Computed values

[PET-OMAD-S (machine-learned potential)] BrClH4Hg2N2 [Pmm2, orthorhombic], under biaxial strain of +1.2% in the (001) plane: atomic volume = 15.6 Å3/atom